Computed values

## Co3PtNi3 in P63/m, (0001) surface, film thickness 8.2 Å
DFT-HSE06 results
net magnetization: 1.35 μB per atom

## CoGaGe, (110) slab, ~10 Å thick, indexed on the ordered crystal's axes, outermost Co replaced by Mn
DFT-PBEsol results
net magnetization: 0.38 μB per atom

## PdNi5 in P-3m1, (10-10) surface, film thickness 6.6 Å
r2SCAN+rVV10 results
net magnetization: 0.70 μB per atom

## FeSbO4 in Cmmm
DFT-PBEsol results
remark: doubtful: it relaxed to a cell whose proportions differ from the given one's by over 8%
net magnetization: 0.75 μB per atom

## BaMnPtO6 in P312
r2SCAN+rVV10 results
net magnetization: 0.11 μB per atom

## CoPt2Ni4 in R3m
r2SCAN+rVV10 results
net magnetization: 0.82 μB per atom

## Co2Pd2Ni3 in Imm2, (010) surface, 8.8 Å film
SOGGA results
net magnetization: 0.95 μB per atom

## Nb7Mn6 in R-3m, (10-11) surface, film thickness 12.6 Å
DFT-r2SCAN results
remark: doubtful: two programs disagree under PBEsol
net magnetization: 1.01 μB per atom

## hcp Co in P63/mmc, (0001) surface, 9.9 Å film
DFT (LDA) results
net magnetization: 1.58 μB per atom

## Ni8Sb in I4/mmm
vdW-DF-C09 results
net magnetization: 0.19 μB per atom

## MnAsS4 in C2/m, 2D sheet, thickness of 2 layers
DFT-r2SCAN results
net magnetization: 0.38 μB per atom

## Ni2Fe2Co2Pd in Pm
DFT-PBEsol results
net magnetization: 1.45 μB per atom

## EuIrSn2 in Cmcm, (010) surface, film thickness 5.5 Å
DFT-r2SCAN results
net magnetization: 1.73 μB per atom

## Y2MnSe4 in Fd-3m
DFT-PBEsol results
net magnetization: 0.71 μB per atom

## Ir2Co in C2/m, (100) surface, film thickness 14.0 Å
SOGGA results
net magnetization: 0.65 μB per atom

## MnFePt3Ni3 in Pmmm
DFT-r2SCAN results
net magnetization: 1.33 μB per atom